Computed values

Crystal; Case; Theory; ⟨d(O–Ge)⟩ (defect O, 2 neighbors, 64-site cell, 1 k-point) [Å]; Length of the shortest F–Ge bond at the defect center in a supercell of 64 lattice sites with single-k-point sampling [Å]
germanium (Ge); F interstitial defect next to an O interstitial defect, at the measured lattice, charge +1, Cs symmetry; RPBE; 1.823; 1.938